Zr2Pb3Se7 (space group I4/mmm), fixed Pb3Zr2Te7 cell; PBEsol; average distance from each atom to its closest neighbor 2.844 angstrom; mean distance between the Se site and its first-shell neighbors 2.736 angstrom
Cd7Sb (space group P4/mmm), fixed Cd7Ge cell; r²SCAN; average distance from each atom to its closest neighbor 3.065 angstrom; average Sb-site bond length (12 nearest neighbors) 3.179 angstrom
ordered Mg0.5Zn0.5Te (space group R3m), uniaxial [11-20] strain of -1.5%, laterally clamped; PBEsol; average distance from each atom to its closest neighbor 2.658 angstrom; minimum distance from Zn to its nearest neighbors 2.623 angstrom; maximum first-shell bond length around zinc 2.665 angstrom
Ge2Sb2Te5 (space group Cm), uniaxial [010] strain of +2.4%, laterally clamped; PBEsol; average distance from each atom to its closest neighbor 2.842 angstrom; minimum distance from Ge to its nearest neighbors 2.738 angstrom; maximum first-shell bond length around germanium 3.231 angstrom
Hf2PbSnO6 (space group Amm2), +2% biaxial strain in (010), no Poisson relaxation; r²SCAN; average distance from each atom to its closest neighbor 2.084 angstrom; minimum distance from Sn to its nearest neighbors 2.155 angstrom; maximum first-shell bond length around tin 2.155 angstrom
PbSrRb2Br6 (space group P21/c), uniaxial [100] strain of -3.6%, laterally clamped; PBE; average distance from each atom to its closest neighbor 3.104 angstrom; minimum distance from Rb to its nearest neighbors 3.405 angstrom; maximum first-shell bond length around rubidium 4.102 angstrom
Sb3GaSe4Te2, sheet, biaxial strain ε∥ = +0.5%; PBE; average distance from each atom to its closest neighbor 2.688 angstrom; geometric thickness (center to center of the outermost atoms) 8.003 angstrom; minimum distance from Ga to its nearest neighbors 2.432 angstrom; maximum first-shell bond length around gallium 2.553 angstrom
SnSb2Se2Te2, sheet, +1.6% uniaxial strain along a shortest lattice vector; r²SCAN; average distance from each atom to its closest neighbor 2.925 angstrom; geometric thickness (center to center of the outermost atoms) 11.05 angstrom; minimum distance from Sb to its nearest neighbors 2.972 angstrom; maximum first-shell bond length around antimony 3.028 angstrom; in-plane strain perpendicular to the loading direction -0.396 %
In2ZnGe (space group Cmcm), on the lattice of Na2ZnGe; PBE; average distance from each atom to its closest neighbor 2.879 angstrom; average In-site bond length (13 nearest neighbors) 3.355 angstrom
ordered Mo0.75W0.25S2 (space group Imm2), uniaxial [100] strain of +1.5%, laterally clamped; PBE+D3(BJ); average distance from each atom to its closest neighbor 2.399 angstrom; minimum distance from W to its nearest neighbors 2.397 angstrom; maximum first-shell bond length around tungsten 2.413 angstrom
ordered Ge0.125Si0.875 (space group Pm), +1.5% shear, axes [010] and [100]; PBEsol; average distance from each atom to its closest neighbor 2.351 angstrom; minimum distance from Si to its nearest neighbors 2.339 angstrom; maximum first-shell bond length around silicon 2.406 angstrom
NiCoSi2 (space group P21), uniaxial [001] strain of +3%, laterally clamped; PBE; average distance from each atom to its closest neighbor 2.355 angstrom; minimum distance from Ni to its nearest neighbors 2.372 angstrom; maximum first-shell bond length around nickel 2.831 angstrom
MnCdS2 (space group C2/m), +3% biaxial strain in (001), no Poisson relaxation; PBE; average distance from each atom to its closest neighbor 2.692 angstrom; minimum distance from Cd to its nearest neighbors 2.804 angstrom; maximum first-shell bond length around cadmium 2.805 angstrom
rock-salt VC (space group Fm-3m), +2% biaxial strain in (001), no Poisson relaxation; r²SCAN; average distance from each atom to its closest neighbor 2.074 angstrom; minimum distance from C to its nearest neighbors 2.074 angstrom; maximum first-shell bond length around carbon 2.116 angstrom
BAs, sheet; PBE; average distance from each atom to its closest neighbor 1.953 angstrom; geometric thickness (center to center of the outermost atoms) 0.000 angstrom; lattice parameter a 3.383 angstrom; average As-site bond length (3 nearest neighbors) 1.953 angstrom
MoVS4 (space group P-6m2), fixed TaMoS4 cell; PBE+D3(BJ); average distance from each atom to its closest neighbor 2.396 angstrom; average V-site bond length (6 nearest neighbors) 2.374 angstrom
Sn3SSe2 (space group P-3m1), on the lattice of Pb3SSe2; PBEsol; average distance from each atom to its closest neighbor 3.004 angstrom; average Sn-site bond length (6 nearest neighbors) 3.017 angstrom
GeBi2Te4, sheet, biaxial strain ε∥ = +2%; PBEsol; average distance from each atom to its closest neighbor 3.018 angstrom; geometric thickness (center to center of the outermost atoms) 10.91 angstrom; minimum distance from Bi to its nearest neighbors 3.043 angstrom; maximum first-shell bond length around bismuth 3.236 angstrom
Co3RuSi4 (space group R3), +2% biaxial strain in (0001), no Poisson relaxation; PBEsol; average distance from each atom to its closest neighbor 2.320 angstrom; minimum distance from Ru to its nearest neighbors 2.366 angstrom; maximum first-shell bond length around ruthenium 2.823 angstrom
AlIn5N6 (space group Cm), uniaxial [100] strain of +2.25%, laterally clamped; PBEsol; average distance from each atom to its closest neighbor 2.079 angstrom; minimum distance from N to its nearest neighbors 1.908 angstrom; maximum first-shell bond length around nitrogen 2.243 angstrom
CsGeCl3 (space group Pm-3m), fixed CsGeBr3 cell; r²SCAN; average distance from each atom to its closest neighbor 2.995 angstrom; average Cl-site bond length (2 nearest neighbors) 2.766 angstrom
orthorhombic TiBaO3, uniaxial [010] strain of +3%, laterally clamped; PBEsol; average distance from each atom to its closest neighbor 2.059 angstrom; minimum distance from O to its nearest neighbors 1.855 angstrom; maximum first-shell bond length around oxygen 1.991 angstrom
ZrMgO3 (space group I4/mcm), fixed MgTiO3 cell; PBE; average distance from each atom to its closest neighbor 2.001 angstrom; average Zr-site bond length (6 nearest neighbors) 1.974 angstrom
GaAl2N3 (space group Immm), +2% biaxial strain in the (001) plane, other dimensions held; PBE; average distance from each atom to its closest neighbor 2.068 angstrom; minimum distance from Ga to its nearest neighbors 2.111 angstrom; maximum first-shell bond length around gallium 2.131 angstrom
Pb2TeSeO6 (space group Pm), uniaxial [010] strain of -3%, laterally clamped; PBEsol; average distance from each atom to its closest neighbor 1.942 angstrom; minimum distance from O to its nearest neighbors 1.705 angstrom; maximum first-shell bond length around oxygen 1.903 angstrom
TlBr (space group Pm-3m), on the lattice of TlCl; PBEsol; average distance from each atom to its closest neighbor 3.262 angstrom; average Br-site bond length (8 nearest neighbors) 3.262 angstrom
TiLu2Ba (space group P-6m2), fixed BaLu2Zr cell; PBEsol; average distance from each atom to its closest neighbor 3.182 angstrom; average Ti-site bond length (12 nearest neighbors) 3.276 angstrom
TiNbS4, sheet; PBE; average distance from each atom to its closest neighbor 2.464 angstrom; geometric thickness (center to center of the outermost atoms) 3.078 angstrom; lattice parameter a 3.341 angstrom; cell length b 5.805 angstrom; average Ti-site bond length (6 nearest neighbors) 2.462 angstrom
InAuBr2 (space group P3m1), on the lattice of AgAuBr2; PBE+D3(BJ); average distance from each atom to its closest neighbor 2.813 angstrom; average In-site bond length (7 nearest neighbors) 3.169 angstrom
Mo2WNbTa2 (space group Cmm2), +1% biaxial strain in (100), no Poisson relaxation; r²SCAN; average distance from each atom to its closest neighbor 2.776 angstrom; minimum distance from Nb to its nearest neighbors 2.785 angstrom; maximum first-shell bond length around niobium 2.836 angstrom
ordered BaCuP0.5Sb0.5 (space group P-6m2), +3% biaxial strain in (0001), no Poisson relaxation; PBEsol; average distance from each atom to its closest neighbor 2.856 angstrom; minimum distance from Cu to its nearest neighbors 2.585 angstrom; maximum first-shell bond length around copper 2.585 angstrom
InYN2 (space group P4/mmm), fixed YScN2 cell; PBEsol; average distance from each atom to its closest neighbor 2.336 angstrom; average In-site bond length (6 nearest neighbors) 2.341 angstrom